Computed values

With r²SCAN, we obtain for Ge1 Ni4 Ti1 in C2/m, monoclinic a minimum Ni–Ge interatomic distance of 2.50 Å, a minimum Ti–Ni interatomic distance of 2.50 Å and a closest Ni–Ni contact distance of 2.51 Å.
Calculations on Ag1 Ge2 La1 S6 in C2/c, monoclinic with r²SCAN yield a minimum Ge–S interatomic distance of 2.20 Å, a minimum Ag–S interatomic distance of 2.42 Å and a minimum La–S interatomic distance of 2.85 Å.